Computed values

clean monoclinic HfO<sub>2</sub>(-111), ordered monolayer of the carboxylic acid C7HF5O2 (R-COOH → RCOO* + H*, R = pentafluorophenyl, H* on a surface anion), molecular coverage 2.29 nm⁻², 1 per periodic cell
functional: rev-vdW-DF2
average number of bonds formed with the substrate: 2 per molecule
average O–Hf bond length (molecule–surface): 2.21 Å

bare rutile TiO<sub>2</sub>(110), ordered monolayer of the thiol C2H6S (R-SH → RS* + H*, R = ethyl, H* on a surface anion), molecular coverage 2.61 nm⁻², 1 per periodic cell
functional: rev-vdW-DF2
remark: sensitive to the slab's thickness; protons moved, so the layer isn't quite the equation's product
average number of bonds formed with the substrate: 1 per molecule
S–Ti adsorption bond length (S of the molecule, Ti of the surface): 2.72 Å

clean NiAl(110), ordered monolayer of the thiol C6H6S (R-SH → RS* + ½ H2, R = phenyl), molecular coverage 4.33 nm⁻², 2 per periodic cell
functional: rev-vdW-DF2
average number of bonds formed with the substrate: 3 per molecule
average S–Ni bond length (molecule–surface): 2.26 Å
average S–Al bond length (molecule–surface): 2.47 Å

bare Ru(0001), ordered monolayer of the sulfonic acid C6H6O3S (R-SO3H → RSO3* + ½ H2, R = phenyl), 3.17 molecules per nm², 1 per cell
functional: rev-vdW-DF2
average number of bonds formed with the substrate: 3 per molecule
average O–Ru bond length (molecule–surface): 2.21 Å